| crystal | symmetry | case | theory | remark | result |
|---|---|---|---|---|---|
| reaction Ni(CH2CHCH2)(Cp)* → Ni(CH2CHCH)(Cp)* + H* on Ni/Si-terminated NiSi(010) (axes b < a < c) | - | - | harmonic transition-state theory on RPBE//rev-vdW-DF2 | an adsorbate's ring lies on the surface, and has nearly left its metal | log10 of the reverse rate coefficient in s⁻¹ per surface site at 300 °C, for unit coverages of the reacting species 2.0 |
| NH$_2$ on Cp-precovered Ru(10$\bar{1}$5) (1.8 Cp/nm²) | - | 1.69 nm² surface supercell | r²SCAN+rVV10//rev-vdW-DF2 | the same calculation in rev-vdW-DF2 missed its lab check on clean surfaces | formation energy with NH$_3$(g) and H$_2$(g) as reference states -1.20 eV |
| ZnEt2 adsorbed on fluorinated MgO(111), with 13.1 bridging F per nm² | - | not dissociated, surface concentration 1.09E14 cm-2 | r²SCAN+rVV10 | not checked against measurements | E$_{slab}$+ads − E$_{slab}$ − E$_{ads}$,free -0.42 eV |
| isolated slab of 10 cation layers cleaved from bulk rutile TiO$_2$ (P42/mnm) along the (001) plane | - | 2×2 supercell, 4 HF adsorbed on each surface per 84 Å² cell | r²SCAN+rVV10 | not checked against measurements | Δd_1,2/d$_{bulk}$ (cation layers counted from the surface, average of both surfaces) -18.9 %; Δd_2,3/d$_{bulk}$ (cation layers counted from the surface, average of both surfaces) 17.5 %; Δd_3,4/d$_{bulk}$ (cation layers counted from the surface, average of both surfaces) -14.6 %; Δd_4,5/d$_{bulk}$ (cation layers counted from the surface, average of both surfaces) 14.1 %; Δd_5,6/d$_{bulk}$ (cation layers counted from the surface, average of both surfaces) -13.2 % |
| In$_2$O$_3$ with an amorphous structure | - | In atom (bonded to 5 O; 3.39 Å from the defect) at an O vacancy holding one H (charge -1; as H on metal; the missing O was bonded to 3 In; nearest metals In at 1.7 Å, In at 1.9 Å, In at 2.2 Å, In at 3.3 Å and In at 3.7 Å) | HSE06 on r²SCAN geometries | such values missed their lab check, which had only other elements; a learned potential made the glass; the structure isn't a minimum in HSE06; it may ionize in a larger cell; metals trap two of the electrons, and in HSE06 such forms are almost never as stable as charge +1; the sign means little, as η is near 1 | indium-115 quadrupolar coupling C_Q -81 MHz |
| the gas-phase ion-pair formation e⁻ + PH2(NiPr2) → PH(NiPr2)⁺ + H⁻ + e⁻ | - | - | ωB97M-V//ωB97X-D3(BJ) | not checked against measurements | reaction threshold energy from thermochemistry at 0 K 8.63 eV |
| alpha-aluminum(III) oxide | R$\bar{3}$c, no. 167 | Zn$_\text{Al}$, total magnetic moment 1 μB for q = 0 and 0 μB for q = -1 | r²SCAN + one-dimensional multiphonon theory with HSE06 coupling | from an extrapolated curve; near or past the s-wave limit, so it only shows fast capture; such values missed their lab check badly, and real capture can be far faster | direct MPE hole capture cross section at room temperature (initial charge -1) 3e-13 cm² |
| polar Pca2_1 Hf$_{0.5}$Zr$_{0.5}$O$_2$(001) slab between the Ti faces of two TiN(111) electrodes shorted together | - | 8 cation planes thick, ordered alloy, rock-salt TiN strained to fit the film, abrupt single-domain model, polarization counted from cubic fluorite, with 1/2 O removed and 1/2 N added for each outermost cation at its top interface, polarized toward the top interface, at the interface that the polarization points toward | r²SCAN+rVV10 | not checked against measurements; the film became distorted at an interface; the film reconstructed here | greatest out-of-plane protrusion of the film's O atoms past its interfacial cation layer 1.60 angstrom |
| a 3-atom Ta cluster on bare β-Si3N4(0001) | - | lowest form found, unreacted with the surface | r²SCAN+rVV10 | this method missed its lab check; the intact adatom is only metastable; rests on an intact structure that is metastable against reacting with the surface; the surface is metastable, as it has a lower form | binding energy per atom relative to isolated adatoms (positive = bound) -0.67 eV |
| adsorbed SiCl$_4$ on the silicon-terminated (111) surface of NiSi$_2$ already bearing 1.7 PF$_3$ per square nanometer | - | 1.15 nm² surface supercell | rev-vdW-DF2 | - | q$_{ads}$ (Bader) -0.05 e; ΔΦ (after minus before adsorption) 0.01 eV; ω$_{max}$ of the adsorbate (harmonic) 590 cm^-1 |
| AlN(10-10), with one OH on each top Al and one H on each top N | - | band of the bend of OH bonded to Al and Hf (the higher in wavenumber of 2 such; one mode per cell) at the reacting site after the step O-H* + Hf(NMe2)4 → O-Hf(NMe2)3* + HNMe2, 0.9 nm² cell | rev-vdW-DF2 | not checked against measurements; the product may have lower forms | infrared band strength per cell for out-of-plane polarisation 32 km/mol |
| O dangling bond (backed by two Hf) with F in place of the O near the interface of amorphous HfO2 on monolayer MoS2 | - | distance from interface 1 into the amorphous HfO$_2$: 1.2 Å | HISS | one site in one model; shallow levels aren't counted | thermodynamically stable charge state over the entire 1L-MoS$_2$ band gap 0.00 e |
| fluorinated r-SnO$_2$(110) with 4.7 terminal F and 4.7 μ-F per nm² | - | etch step *SnF2 + HCl(g) → *SnF2-Cl + H (on 1 O) (HCl splitting its H-Cl bond), before the step the site Sn has bonds of 2.02, 2.02, 2.03 and 2.03 (to O) and 2.08 and 2.08 Å (to F), 1.29 nm² slab cell | r²SCAN+rVV10 | sensitive to the slab's thickness | calculated band gap of the thin slab before the reaction step, including surface states 2.16 eV; calculated thin-slab energy gap at the reaction saddle point, taking surface states into account 1.27 eV; calculated band gap of the thin slab with adsorbed products, including surface states 1.02 eV |
| IGZO | R3m, no. 160 | Sb$_\text{Zn}$, ordered configuration, +2 charge state, spin moment 1 μ$_B$ | HSE06 | its small supercell probably lowers the symmetry | separation between the antimony atom and each of its 2 nearest oxygen atoms 1.99 angstrom; k$_{stretch}$(Sb–O) for the 2 nearest O atoms 14.4 eV/Å²; d(Sb–O) for the 3rd nearest O atom 2.00 angstrom; Sb–O stretching force constant for the 3rd nearest O atom 13.2 eV/Å²; Sb–O distance (4th nearest O atom) 2.02 angstrom; k$_{stretch}$(Sb–O) for the 4th nearest O 9.1 eV/Å² |
| hafnium(III) nitride | Fm$\bar{3}$m, no. 225 | vacancy-assisted Ca migration, on the Hf sublattice, in a pair with one Hf vacancy | r²SCAN | - | QTAIM charge of Ca in the ground-state configuration 1.32 e; local magnetic moment on Ca in the most stable configuration 0 μB; ΔV$_{rel}$ (ground state) 0.5 Å3; nearest calcium-nitrogen separation in the lowest-energy state 2.34 angstrom |
| cubic Y2O3 | Ia-3 | Co on Y's site, on the Y site with 6 O neighbours at a mean 2.28 Å, net spin 6 μB at charge +2 and 5 μB at charge +1, in a metastable form at charge +1 | r²SCAN | the same atoms are lower as another defect; the spin is unsure; one charge would lose its carrier to a band; this method missed its lab check | (+2/+1) CTL above the VBM -0.04 eV; (+2/+1) CTL below the CBM 4.71 eV |
| Y/Nb co-substituted Pca2₁ HfO$_2$ (Y on 6.25% of cation sites, Nb on 6.25% of cation sites) | - | Hf$_{28}$Y$_2$Nb$_2$O$_{64}$ SQS supercell, one configuration, matched to the polar phase's (001) plane at 0% biaxial strain, own lowest-energy orientation | r²SCAN+rVV10 | - | ECN of Y 6.8; mean bond length at Y sites 2.257 angstrom; ECN of Hf 6.8; mean bond length at Hf sites 2.132 angstrom; ECN of Nb 6.5; mean bond length at Nb sites 2.045 angstrom |
| solid Fe(C5F5)(C5H5) (C5F5 has SMILES Fc1c(F)c(F)[c-](F)c1F) | - | molecular crystal, space group P21/m, 2 formula units per primitive cell | r²SCAN-D4//rev-vdW-DF2 | the same calculation in rev-vdW-DF2 missed its lab check on differences between like compounds; melting and decomposition are ignored; this method overstates metal-organics' vapor pressures, on average over tenfold | log10 of the 0 °C saturation vapor pressure in Pa 1.1; log10 of the 25 °C saturation vapor pressure in Pa 2.3; log10 of the 50 °C saturation vapor pressure in Pa 3.2; log10 of the 100 °C saturation vapor pressure in Pa 4.7; temperature at which the vapour pressure of the solid reaches 1 Torr 295 K |
| SiO$_2$ glass with six Si atoms per OH group (represented by Si$_{36}$O$_{75}$H$_6$) | - | reaction Si-O + HBr → Si-Br + H-O of one molecule with one Si-O bond, one 1.61 Å bond taken as typical, in a 156° Si–O–Si linkage with 4 O on the attacked Si and 2 Si on the leaving-group O, on reaching the transition state | r²SCAN+rVV10 | the glass is a bond-switching model | imaginary vibrational frequency with the remaining glass atoms frozen 152 cm^-1; distance between the attacked Si and the leaving O 1.87 angstrom; Si–Br_mol distance at the attacked Si 2.80 angstrom; distance between the attacking molecule's bromine and the transferring hydrogen 1.99 angstrom; distance of the transferred hydrogen atom from the leaving oxygen atom 1.04 angstrom |
| S-for-Ni substitution at the coincidence-site-lattice interface of NiSi$_2$(111) (Si-terminated) and TaN(0001) (WC-type, Ta-terminated) | - | one solute atom per 0.88 nm², with TaN strained -1% and -1% to fit a 7:12 surface-cell match at 10.9° rotation | r²SCAN | this method missed its lab check; an idealized interface, with no sites tried inside the TaN; the host has moments that may be an artifact; the conductor would break within itself first | effect of solute on work of separation, per solute atom, Rice-Wang (positive = cohesion-enhancing, negative = embrittling), TaN-side fracture surface carrying the solute -3.69 eV; solute effect on work of separation, ΔW$_{sep}$ per unit area, solute on the TaN cleavage surface -0.67 J m⁻² |
| gas-phase formation of Ti(SiHCl$_2$)(CH$_3$)Cl$_2$ and HCl from Ti(CH$_3$)Cl$_3$ and SiH$_2$Cl$_2$ by silylation | - | - | transition-state theory with Eckart tunneling on r²SCAN-D4//ωB97X-D3(BJ) | not checked against measurements | log10 k at 100 °C (high-pressure limit, k in cm³ molecule⁻¹ s⁻¹) -40.4; log10 k at 200 °C (high-pressure limit, k in cm³ molecule⁻¹ s⁻¹) -35.0; log10 k at 300 °C (high-pressure limit, k in cm³ molecule⁻¹ s⁻¹) -31.5; log10 k at 400 °C (high-pressure limit, k in cm³ molecule⁻¹ s⁻¹) -29.0 |
| interstitial O near the interface in model 2 of a-SiO$_2$ on a-InGaZnO$_4$ | - | 4.0 Å deep in a-InGaZnO$_4$ from interface 2, coordination 2 In + 1 Zn (q = +2), 2 In + 1 Zn (q = -2) | r²SCAN | one site in one model; the glass itself may hold the carrier; the defect moves or rebonds away from this site; not converged with the cell's size; the same calculation in HSE06 missed its lab check | (0/-2) charge transition level above the VBM of amorphous InGaZnO$_4$ 0.96 eV |
| reaction TiCpCl3* → Ti(cyclo[CCHCHCHCH])Cl3* + H* on Si/Ti-terminated C54-TiSi2(131) (axes a < b < c) | - | - | optB88-vdW//rev-vdW-DF2 | this method puts whole depositions too far uphill; an adsorbate's ring lies on the surface, and has nearly left its metal; close to its periodic image, so may depend on the cell's size | ΔE$_{rxn}$ (species adsorbed separately) 0.06 eV |
| ethylcyclopentadienyl elimination from surface-bound Al(CH$_3$CH(CH$_2$)CH$_3$)2(EtCp) to Al(CH$_3$CH(CH$_2$)CH$_3$)2* + EtCp* on the Al/Ru-terminated (110) surface of RuAl | - | - | harmonic transition-state theory on optB88-vdW//rev-vdW-DF2 | the same calculation in rev-vdW-DF2 missed its lab check on barriers; an adsorbate's ring lies on the surface, and has nearly left its metal | lg(k$_{fwd}$/s⁻¹) at 200 °C 10.9; lg(k$_{fwd}$/s⁻¹) at 300 °C 11.5; lg(k$_{fwd}$/s⁻¹) at 400 °C 11.8 |
| SiMe3(NMe2) adsorbed on bare diamond(100), with symmetric dimers (2×1) | - | not dissociated, surface concentration 0.99E14 cm-2 | HSE06-D3//r²SCAN+rVV10 | the same calculation in r2SCAN+rVV10 missed its lab check; at best metastable, as a reacted form is lower in r2SCAN+rVV10 | E$_{slab}$+ads − E$_{slab}$ − E$_{ads}$,free -0.56 eV |
| reactant complex of the gas-phase protolysis CoCl$_2$ + CH$_3$CH(CH$_3$)OH → Co(CH$_3$CH(CH$_3$)O)Cl + HCl | - | 2S + 1 = 4 | r²SCAN-D4//ωB97X-D3(BJ) | not checked against measurements | relative enthalpy at 298 K (vs. separated reactants) -96.3 kJ/mol |
| c-boron nitride | - | O$_\text{N}$-Vac$_\text{B}$ complex, charge 0, spin 1, about C3v symmetry, nucleus: N with 4 B at 1.56 to 1.58 Å, 2.46 Å from the atom with the most spin, mean of 3 alike | r²SCAN on HSE06 geometries | - | C$_Q$(¹⁴N) 0.12 MHz; net unpaired spin inside the atomic Voronoi polyhedron 0.035 electrons |
| Ti$_2$CN | I4$_1$/amd, no. 141 | Pd$_\text{C}$, ordered alloy | r²SCAN | - | q$_{Bader}$(Pd) -1.00 e; magnetic moment on the Pd atom 0 μB; relaxation volume ΔV$_{rel}$ 13.2 Å3; nearest Pd–Ti separation 2.36 angstrom; nearest Pd–C separation 3.03 angstrom; nearest Pd–N separation 3.04 angstrom |
| a-InGaZnO (In:Ga:Zn = 10:1:1) | - | O atom (bonded to 3 In at 2.04 to 2.11 Å), quenched, defect-free, sample ID 5 | r²SCAN | such values missed their lab check; a learned potential made the glass | NQCC C_Q for ¹⁷O -3.65 MHz; EFG asymmetry parameter η 0.81 |
| isolated W adatom on Ir(110) | - | - | transition-state theory on PBEsol | the same calculation in r2SCAN+rVV10 missed its lab check on barriers; the prefactor is assumed, and may be tenfold off | site-exchange rate per path with a top-layer atom, 25 °C 0.0011 s⁻¹; site-exchange rate per path with a top-layer atom, 100 °C 1.2 s⁻¹; site-exchange rate per path with a top-layer atom, 250 °C 3500 s⁻¹; site-exchange rate per path with a top-layer atom, 400 °C 290000 s⁻¹ |
| α-cristobalite SiO2(101) with 4.9 single silanols per nm² | - | band of the O-H stretch of weakly hydrogen-bonded OH bonded to Si (2 modes per cell) at the reacting site after the step Al-O-H* + HfCl4 → Al-O-HfCl3* + HCl (earlier: AlMe3 monomer binds at O-H and loses Me as CH4, then H2O replaces the grafted group's Me with OH, releasing CH4 (twice)), 1.6 nm² cell | r²SCAN+rVV10 | the product may have lower forms | mean bond length ⟨r⟩ of the stretching bonds 0.964 angstrom; bond-parallel Cartesian force constant k$_∥$ between the two bonded atoms 48.5 eV/Å²; d(H···Cl/O) 2.50 angstrom |
| phosphorus-doped oxide (PSG) with 1 P per 8 Si (Si$_{32}$P$_4$O$_{74}$ cell) | - | reaction Si-O + CH3OH → Si-OCH3 + H-O of one molecule with one Si-O bond, for one representative 1.61 Å Si–O bond, attacked Si coordinated by 4 O, leaving O by 2 Si, Si–O–Si angle 162° | r²SCAN+rVV10 | this method missed its lab check on reaction energies; the glass is a bond-switching model | reaction energy ΔE referenced to the isolated molecule and the bare glass, negative if favorable 0.56 eV |